Q: What does r2SCAN+rVV10 give for the (10-11) surface of BiSb2Te4 [R-3m] (ending in Sb over Te)?
A: The outward shift δz of outer Sb atoms with respect to mid-slab is -0.35 Å.

Q: What does r2SCAN meta-GGA give for a L21 Ru₂FeSn(110) slab (top layer Ru₂FeSn, then Ru₂FeSn)?
A: The outward shift δz of outer Fe atoms with respect to mid-slab is -0.11 Å, the outward shift δz of outer Ru atoms with respect to mid-slab is -0.09 Å and the outward shift δz of outer Sn atoms with respect to mid-slab is 0.20 Å.

Q: What does r2SCAN meta-GGA give for the (001) surface of Sr2ZnAsN [P21/m] (ending in Sr over As)?
A: The outward shift δz of outer Sr atoms with respect to mid-slab is -0.14 Å.

Q: What does r2SCAN meta-GGA give for a L21 Co₂MnSn(111) slab (top layer half a plane of Mn, then Co)?
A: The outward shift δz of outer Mn atoms with respect to mid-slab is -0.17 Å.

Task: estimate the r2SCAN meta-GGA result for an A15 V₃As(100) slab [Pm3̄n, #223] (top layer half a plane of V, then V₂As).
Answer: outward shift δz of outer V atoms with respect to mid-slab -0.14 Å

Task: estimate the r2SCAN meta-GGA result for a Zr₅Sb₃P(101̄1) slab [P6₃/mcm, #193] (top layer half a plane of Zr₂P, then ZrSb, ZrSb, ZrSb, Zr₂P and Sb).
Answer: outward shift δz of outer Zr atoms with respect to mid-slab -0.38 Å and outward shift δz of outer P atoms with respect to mid-slab 0.30 Å

Q: What does r2SCAN meta-GGA give for the (10-11) surface of SrZrP2 [R-3m] (ending in half a plane of Sr over P)?
A: The outward shift δz of outer Sr atoms with respect to mid-slab is 0.04 Å.

Q: What does r2SCAN+rVV10 give for a Tb₆IrBr₁₀(201) slab [P1̄, #2] (top layer TbBr₃ (out of Tb₆IrBr₁₀), then Tb₅IrBr₇ (out of Tb₆IrBr₁₀) and Tb₆IrBr₁₀)?
A: The outward shift δz of outer Tb atoms with respect to mid-slab is -0.01 Å and the outward shift δz of outer Br atoms with respect to mid-slab is 0.01 Å.